cubic SrMoO3 [Pm-3m]; r2SCAN; bulk modulus B: 191 GPa
hexagonal Ti5HgB8 [P-6m2]; r2SCAN; formation energy per atom: -0.97 eV atom⁻¹
tetragonal LiAgCdSnSe4 [I-4], temperature: 300; r2SCAN; largest principal value of the r2SCAN BTE lattice thermal conductivity tensor at 300 K: 1.66 W/(m·K); lattice contribution to the thermal conductivity at 300 K (directional average, single isotope per element, r2SCAN + BTE): 1.49 W/(m·K); 4-phonon to total scattering rate ratio τ_4ph⁻¹/τ_tot⁻¹ for heat-carrying modes at 300 K (r2SCAN): 31 %; cutoff MFP giving half of the total lattice thermal conductivity at 300 K by the BTE with the r2SCAN meta-GGA: 51.7 nm; aa component of the lattice thermal conductivity tensor at 300 K (BTE with r2SCAN force constants): 1.66 W/(m·K); lattice thermal conductivity along the b axis at 300 K (BTE, r2SCAN): 1.66 W/(m·K)
orthorhombic SiPS [Pbam]; r2SCAN; bulk modulus B: 40 GPa
alpha-TiNBr; rev-vdW-DF2; crystallographic density D_x: 4.28 g/cc; decomposition energy ΔE_d (compound minus competing phases): -18 meV atom⁻¹
tetragonal Ta5Sb2As [I4/mcm]; r2SCAN+rVV10; average volume per atom: 17.9 A^3/atom
La5CuBi3 [P63/mcm], (11-20) surface; PBEsol; specific surface energy: 0.89 J m⁻²
cubic LuCu3O3 [Im-3]; r2SCANh; computed energy gap: 1.95 eV
hexagonal ScMoC2 [P63/mmc]; isotropic Eliashberg theory in r2SCAN; superconducting transition temperature from isotropic Eliashberg theory: 52.7 K
cubic ScMnFeAl [F-43m]; r2SCAN; formation energy per atom: -0.16 eV atom⁻¹
rhombohedral RbNbO3 [R3m]; DD-RSH-CAM with spin-orbit coupling; computed energy gap: 4.99 eV
rhombohedral Hf6TaN7 [R-3]; r2SCAN; average volume per atom: 11.4 A^3/atom